Calculated properties

Compound; Space group; Functional; Remark; E_form [eV per atom]
Al6Cu2CoRu; P3m1, #156; DFT (PBEsol); -; -0.40
FeAs3O7; C222_1, #20; AM05; not the ground state; -1.02
La3AsS3; P2_1/m, #11; PET-MAD-S 1.6 (machine-learned potential); -; -2.30
Pb5Ir2; C2/c, #15; PET-OMat-S (machine-learned potential); -; 0.17
Ge3Pb4C3; R3m, #160; BLYP; doubtful: it includes the strain energy of another functional's geometry; 0.69
BaNi4InO7; F-43m; r2SCAN meta-GGA; -; -1.45
Cu2Ni3Ag; P-3m1, #164; DFT (PBEsol); -; 0.14
VCuCd2; P4/mmm; DFT (PBEsol); not the ground state; 0.31
Al2Cu3Pt2; R3m, #160; vdW-DF2; doubtful: it includes the strain energy of another functional's geometry; -0.13
Sc2SnTe4; I-4m2, #119; SevenNet-l3i5 (machine-learned potential); doubtful: it includes the strain energy of another functional's geometry; -0.85
Ta2Ge; I4/mmm, #139; MS-B86bl; -; -0.20
AlGa4As3Sb2; Imm2, #44; rSCAN; doubtful: it includes the strain energy of another functional's geometry; -0.37